Simulation summary

formula & symmetry & system & functional & remark & result \\
\hline
wurtzite GaN & - & (Mn$_\text{Ga}$–O$_\text{N}$) defect complex, charge 0, spin 5/2, about Cs symmetry, nucleus: Ga with 4 N at 1.91 to 1.96 Å, 3.16 Å from the atom with the most spin, mean of 2 alike & r2SCAN on HSE06 geometries & - & nuclear quadrupole coupling constant (NQCC) of gallium-69 -8.78 MHz; net unpaired spin inside the atomic Voronoi polyhedron 0.010 electrons \\
the reaction Al(CH3CH(CH2)CH3)3Cl* + ZrCl3* → Al(CH3CH(CH2)CH3)2Cl* + Zr(CH3CH(CH2)CH3)Cl3* on Al-terminated D023-ZrAl3(110) & - & - & harmonic transition-state theory on optB88-vdW//rev-vdW-DF2 & the same calculation in rev-vdW-DF2 missed its lab check on barriers & log10 of the forward rate constant in site⁻¹ s⁻¹ at 200 °C and unit coverages 4.7; log10 of the forward rate constant in site⁻¹ s⁻¹ at 300 °C and unit coverages 6.0; log10 of the forward rate constant in site⁻¹ s⁻¹ at 400 °C and unit coverages 6.9; log10(k$_{rev}$/s⁻¹) at 300 °C, per site at unit coverages 0.4 \\
zinc-blende AlSb & - & Pd$_\text{Al}$ center & r2SCAN+rVV10 with HSE06 band edges & spin-orbit coupling matters here, and is left out; less sure for a partly filled d or f shell & (-/0) defect level above the top of the valence band 0.78 eV; (-/0) defect level below the bottom of the conduction band 0.97 eV; (2-/-) defect level above the top of the valence band 1.24 eV; (2-/-) defect level below the bottom of the conduction band 0.52 eV \\
organosilicate glass (SiCOH) with two methyl groups to three Si (modelled as Si27C18O45H54) & - & one H2O molecule, at one cell's bottleneck, in a ring of 12 Si and 12 O atoms, centred 2.22 Å from the nearest atom of the undisturbed glass, closest contact H to H 1.95 Å, at the transition state & r2SCAN+rVV10 & the glass is a bond-switching model; a lower path may be missing & net charge of the molecule from Bader analysis -0.03 e; longest molecular bond length 0.965 Å; maximum displacement d$_{max}$ of any glass atom 0.51 Å; strain energy E$_{strain}$ of the host glass 0.32 eV \\
lanthanum- and chlorine-doped TiO$_2$ anatase (1 La in place of titanium and 1 Cl in place of oxygen in 16 formula units) & - & lowest-energy configuration found, zero stress, space group P1, axes of the ideal anatase cell with a ≤ b & GGA-PBEsol & the same calculation in r2SCAN+rVV10 missed its lab check; the cell is polar, so this may be a frozen ferroelectric's response & soft-mode frequency ω$_s$ in the a direction 249 1/cm; polar soft-mode frequency ω$_{SM}$ along b 60 1/cm; soft-mode frequency ω$_s$ in the c direction 266 1/cm; soft-mode fraction of the ionic dielectric tensor component ε$_{ion}$,aa 0.10; soft-mode share of the b-axis lattice permittivity 0.11; soft-mode fraction of the ionic dielectric constant along c 0.10 \\
a-Si$_4$O$_5$N$_2$ & - & reaction Si-O + H2 → Si-H + H-O of one molecule with one Si-O bond, representative scissile bond of 1.62 Å, attacked Si center bearing 3 O and 1 N, departing O 2-fold coordinated by Si with a bond angle of 124° & r2SCAN on r2SCAN+rVV10 geometries & not checked against measurements; a learned potential made the glass & energy of the pre-reaction complex relative to the gas-phase molecule and the bare glass 0.04 eV \\
ordered Hf$_{0.5}$Zr$_{0.5}$O$_2$ & Pc, no. 7 & (Sc$_\text{Hf}$–V$_\text{O}$) defect complex, O site, CN = 2 Hf + 1 Zr, ⟨d⟩ = 2.11 Å, M = 1 μB (q = -2) and 0 μB (q = -3), metastable geometry for q = -2 & HSE & the pair isn't bound at some charges & (3-/2-) defect level above the top of the valence band 5.14 eV; (3-/2-) defect level below the bottom of the conduction band 0.48 eV \\
monoclinic ZrO$_2$ & P2$_1$/c, no. 14 & (Ge$_\text{Zr}$–Ge$_\text{Zr}$) defect complex, charge -1, spin 1/2, about C1 symmetry, nucleus: O with 1 Ge at 1.83 Å and 2 Zr at 2.11 to 2.18 Å, 1.83 Å from the atom with the most spin & HSE & this charge is never the stable one & ¹⁷O principal hyperfine coupling constant (smallest in magnitude) -39.9 MHz; ¹⁷O HFC principal value A$_{ii}$ (second largest in magnitude) -40.4 MHz; principal component of A(¹⁷O) with the largest absolute value -74.2 MHz; core-polarization contribution to the ¹⁷O isotropic hyperfine coupling constant 8.46 MHz \\
amorphous indium zinc oxide with an atomic In:Zn ratio of 5:1 & - & O atom (bonded to 3 In; 3.50 Å from the defect) at an O vacancy holding one H (charge +1; as H on metal; the missing O was bonded to 3 In; nearest metals In at 2.1 Å, In at 2.3 Å, In at 2.4 Å, Zn at 3.1 Å and In at 3.8 Å) & HSE06 on r2SCAN geometries & such values missed their lab check; a learned potential made the glass & ¹⁷O quadrupole coupling C_Q (eQV_zz/h) 3.23 MHz \\
transition state 2 of the Ge(OH)F$_2$-SiH$_3$ + HF$_2$⁻ reaction in aqueous solution (Ge–Si scission, cluster model of SiGe) & - & 3 further explicit waters, etchant at 1 mol/L, associative path; at this point: Ge-F forms and H transfer & ωB97M-V/SMD//B3LYP-D4 & - & Ge(central)–Si(leaving) Wiberg index 0.89; IAO charge on the central Ge atom 1.43 e; IAO partial charge of the leaving silicon atom 0.39 e; Ge-F Wiberg bond order (forming bond) 0.23 \\
8-formula-unit CaTiO$_3$ perovskite supercell with 6 Sr substituted for Ca and 6 Zr for Ti & - & single SQS, zero stress, space group P1, pseudocubic axes with a ≤ b ≤ c & GGA-PBEsol & not checked against measurements; the perovskite cell's tilts and polarity may come from its cation order & max(abs(α − 90°), abs(β − 90°), abs(γ − 90°)) 0.2 ° \\
Sn substituting for Ga near the a-HfO$_2$/a-InGaZnO$_4$ interface & - & 1.1 Å into the amorphous InGaZnO4 from interface 1, at a site bonded to 5 O, Fermi level at the VBM of amorphous InGaZnO4, against grey Sn and α-Ga & HSE & one site in one model; a lower state of another sort isn't counted; a hybrid's energy for a metal is a doubtful reference; not checked against measurements & E$_f$ (q = +1) -1.56 eV \\
CF$_2$C(O)CHC(CF)O adsorbate on Al/Cu-terminated θ-phase CuAl$_2$(101) & - & - & rev-vdW-DF2 & - & longest carbon-fluorine bond length in the adsorbate 1.39 Å \\
α-quartz SiO$_2$ & P3$_2$21, no. 154 & (Hf$_\text{Si}$–Hf$_\text{Si}$) defect complex, charge -1, spin 1/2, about C1 symmetry, nucleus: Si with 4 O at 1.58 to 1.63 Å, 5.15 Å from the atom with the most spin & HSE & - & net unpaired spin inside the atomic Voronoi polyhedron 0.004 electrons; atomic s spin population ρ$_s$ (PAW sphere) 0.001 electrons; PAW-sphere p spin population of the atom 0.002 electrons; N$_d$↑ − N$_d$↓ in the atom's PAW sphere 0.001 electrons \\
Al(ads) on Ru(0001) predosed with Al to 13.8 atoms per nm² & - & cell cross-section 1.02 nm^2 & optB88-vdW//rev-vdW-DF2 & the same calculation in rev-vdW-DF2 missed its lab check on clean surfaces; the surface itself rearranges & formation energy, Al(s) reference -0.28 eV; change in E$_{ads}$ with respect to the pristine surface (positive = less strongly bound) 0.60 eV \\
zinc-blende GaAs & - & (Mg$_\text{Ga}$–V$_\text{As}$) defect complex, charge -2, atom: Mg with 3 As at 2.61 to 2.72 Å and 2 Ga at 2.89 to 3.30 Å, part of the defect & r2SCAN ΔSCF & such values missed their lab check, which had only other elements; one k-point can split like atoms by about 0.3 eV; the frozen core may make Mg's shifts 10 to 20% too large & Mg 2p core-level shift with respect to Mg_Ga in the -1 charge state 0.54 eV; initial-state term of ΔE$_B$(Mg 2p) (reference: Mg on the Ga site, defect charge -1) 0.72 eV; final-state contribution to the Mg 2p core-level shift relative to Mg on the Ga site in charge state -1 -0.18 eV \\
amorphous indium gallium oxide with an atomic In:Ga ratio of 3:1 & - & O atom (of those within 4 Å) whose 1s level changes most at an O vacancy (charge +2) & HSE06 ΔSCF on r2SCAN geometries & not checked against measurements; a learned potential made the glass; without the cell's charged background, about 0.2 eV higher per unit of positive charge; some sites aren't minima in HSE06; some sites include a lasting rearrangement of the glass & O 1s ⟨ΔE$_b$⟩ over 35 sites (zero at the mean O binding energy of the film without defects) 0.42 eV; O 1s BE shift vs. the defect-free film's O mean (lowest of 35 sites) -0.55 eV; E$_b$(O 1s, highest of 35 sites) − E$_b$(O 1s, defect-free film mean) 1.15 eV; O 1s XPS binding energy shift from the oxygen average of the defect-free film, mean of the 7 sites coordinated to 2 In and 1 Ga 0.29 eV; O 1s XPS binding energy shift from the oxygen average of the defect-free film, mean of the 6 sites coordinated to 2 In and 2 Ga 0.81 eV; avg. ΔBE(O 1s) (6 sites bonded to 3 In, vs. mean O BE of the defect-free film) -0.09 eV \\
W on Ga's site with added H near the interface of amorphous SiO2 on β-Ga2O3(-201) & - & 2.6 Å into the β-Ga2O3 from interface 1 & r²SCAN & one site in one model; not checked against measurements & binding energy E$_b$ referenced to an isolated H atom, positive for a bound state, with the defect charge unchanged at +3 2.91 eV; binding energy E$_b$ referenced to an isolated H atom, positive for a bound state, with the defect charge unchanged at +2 2.01 eV; binding energy (positive if bound) relative to a free H atom (Fermi level at the VBM of β-Ga2O3) 3.62 eV; binding energy (positive if bound) relative to a free H atom (Fermi level at mid-gap of β-Ga2O3) 2.44 eV \\
wurtzite AlN & P63mc & Mg on Al's site next to interstitial H, charge -1, spin 1/2, about Cs symmetry, nucleus: Al with 4 N at 1.87 to 1.92 Å and 1 H at 1.97 Å, 1.97 Å from the atom with the most spin, mean of 2 alike & DD-PBE0 on HSE06 geometries & this charge is never the stable one; the isotropic part lacks core polarization & ²⁷Al isotropic hyperfine coupling constant -13.1 MHz; axial part b of the aluminum-27 hyperfine interaction (A∥ = A$_{iso}$ + 2b) 1.40 MHz \\
polar orthorhombic Hf$_{0.5}$Zr$_{0.5}$O$_2$ (Pca2₁) with N on 3.12% of anion sites, charge-compensated by vacancies on 1.56% of O sites & - & (111) film, 0% biaxial strain, one Hf$_{16}$Zr$_{16}$O$_{61}$N$_2$ SQS, lowest-barrier unconstrained switching path found, 32 f.u. & r2SCAN+rVV10 & - & volume per cation at the transition state 33.70 Å³; calculated energy gap (at the transition state) 3.91 eV \\
V_O with 2 added F near the a-Al$_2$O$_3$/a-InGaZn$_4$O$_7$ interface & - & 0.2 Å into the a-Al$_2$O$_3$ from interface 1 & HSE & one site in one model; a nearby site is lower; a lower state of another sort isn't counted; a lower structure may be missing; not checked against measurements & dissociation energy into 2 separate interstitial F atoms 7.0 Å into amorphous InGaZn$_4$O$_7$ (positive if bound), Fermi level at the valence band maximum of amorphous InGaZn$_4$O$_7$ 2.29 eV; binding energy (positive if bound) relative to 2 separate atoms of interstitial F 7.0 Å into the amorphous InGaZn$_4$O$_7$, Fermi level at mid-gap of amorphous InGaZn$_4$O$_7$ 0.93 eV \\
near-interface O vacancy with 2 La replacing 2 adjacent Hf, for monoclinic HfO$_2$(001) on amorphous SiO$_2$ & - & within monoclinic HfO$_2$, 0.2 Å away from interface no. 1 & TASK & one site in one model; a metastable level in HSE06; the same calculation in HSE06 missed its lab check & E$_t$ − E$_V$ (-1/-2, m-HfO$_2$) 3.22 eV \\
NO adsorbed on Al/Ru-terminated RuAl(110) & - & cell cross-section 1.01 nm^2 & optB88-vdW//rev-vdW-DF2 & not checked against measurements & ΔE$_{ads}$ per adsorbate (mean, 13.8 nm^-2, negative = exothermic) -1.95 eV \\
reaction Ni(CO)4* → Ni(CO)3* + CO* on Ni-terminated δ-Ni2Si(100) (axes b < a < c) precovered with 4.8 I per nm² & - & cell cross-section 1.05 nm^2 & optB88-vdW//rev-vdW-DF2 & the same calculation in rev-vdW-DF2 missed its lab check on clean surfaces' barriers; the layer rearranges into a higher form than its reference, and a lower one may exist; it may split as it lands; the saddle has no imaginary mode on a rigid slab & barrier height from the adsorbed reactant to the transition state 0.03 eV \\
CH$_3$CH$_2$OH* dissociation to CH$_3$CH$_2$O* + H* on F/Rh(111) with 9.9 F atoms/nm² & - & cell cross-section 1.01 nm^2 & optB88-vdW//rev-vdW-DF2 & the same calculation in rev-vdW-DF2 missed its lab check on clean surfaces' barriers; the barrier may be too high, as the path starts above the reactants' lowest state & barrier height from the adsorbed reactant to the transition state 2.13 eV; reverse barrier height, E$_b$,rev, from products at infinite separation on the surface 1.30 eV; energy of the activated complex relative to the reactant in the gas phase 0.36 eV; difference in gas-referenced transition-state energy between the covered and clean surfaces (covered − clean) 0.33 eV \\
hexagonal La2O3 & P-3m1 & Hf on La's site next to N on O's site, charge 0, at a 4-fold site of O, C3v symmetry, local vibrational mode: the 3rd highest of 3, mostly of atoms other than the defect's N, 2-fold degenerate & r²SCAN & its lab check passed, but had no case like this; may lie within the host's longitudinal optical band & change in harmonic vibrational frequency on ¹⁵N labelling of the ¹⁴N atom of the defect -0.4 1/cm \\
ZnO:Hf (P63mc, [Hf] = 2.6×10²¹ cm⁻³, 6.25% of Zn sites) & - & without spin-orbit coupling, r2SCAN cell size and shape kept as before doping, periodically spaced neutral dopants, local point group 3m & TASK on r2SCAN geometries & the same calculation in HSE06 missed its lab check; another form is close in energy, and other methods may prefer it & calculated electron-induced band gap change in the pristine host (jellium model, equal carrier density) -0.279 eV; blue shift of the absorption edge of the undoped host at the same electron concentration in jellium 2.518 eV; optical effective mass m*$_{opt}$ of the dopant-free host with as many extra electrons and a uniform neutralizing background 0.665 m0; unscreened plasma energy ħω_p of the undoped host at the same electron density in jellium 3.31 eV \\
Sc-O cleavage reaction in the wet etch of Sc silicate by aqueous HF$_2$⁻ (model cluster Sc(OH)$_2$(H$_2$O)-OSi(OH)$_3$) & - & 3 extra explicit H2O, [etchant] = 1 M, incoming ligand coordinates to the metal first & ωB97M-V/C-PCM//B3LYP-D4 & this method missed its lab check; includes the metal's uptake of water; the metal may hold too few waters; forms with a further bridge, which can be much lower, were left out & G(INT3) − G(separated reactants) at 25 °C with the bond intact and a new non-water group bound to the metal -108.4 kJ mol⁻¹; fourth transition-state free energy with respect to infinitely separated reactants (scandium–oxygen bond cleavage, 25 °C) -90.2 kJ mol⁻¹; ΔG(separated reactants → product complex) at 25 °C -113.7 kJ mol⁻¹ \\
4H-SiC & - & Fe$_\text{C}$ center, 4H, k-site C, charge state +1, 1 unpaired spin, Fe displaced off the site, resembling an interstitial next to a vacancy & GGA-PBEsol & from a small supercell, whose images affect the defect strongly & smallest eigenvalue of the on-site force-constant matrix of Fe 9.0 eV/Å²; Fe self-force constant in the principal direction of intermediate stiffness 21.2 eV/Å²; on-site IFC of Fe (stiffest axis) 26.2 eV/Å² \\
amorphous In-Ga-Zn oxide (In:Ga:Zn = 1:3:2) & - & O atom (bonded to 2 Ga and 1 Zn; 2.91 Å from the defect) at interstitial H (charge -1; as a hydroxyl; nearest metals Zn at 2.6 Å, Zn at 2.7 Å, Ga at 2.7 Å, In at 2.8 Å and Ga at 2.9 Å) & r²SCAN & not checked against measurements; a learned potential made the glass; metals trap two of the electrons, and in HSE06 such forms are almost never as stable as charge +1; without the cell's charged background, about 0.2 eV higher per unit of positive charge; with the core hole its sign may differ & initial-state chemical shift of the O 1s binding energy from its mean in the defect-free film 0.29 eV; initial-state ΔBE(O 1s) vs. the same atom without the defect 0.05 eV \\
Si1 Ti1 & Pnma, no. 62 & Al$_\text{Ti}$ center & r²SCAN & - & q$_{Bader}$(Al) 1.91 e; local magnetic moment on Al 0 μB; relaxation volume ΔV$_{rel}$ 0.9 Å³; minimum Al-Si distance 2.49 Å; minimum Al-Ti distance 3.07 Å \\
ordered Ga$_{0.25}$Al$_{0.75}$P & P-43m, no. 215 & Ge$_\text{Ga}$ center, chemically ordered alloy & r²SCAN & - & number of unpaired electrons in the +1 charge state 0.0; number of unpaired electrons in the 0 charge state 1 \\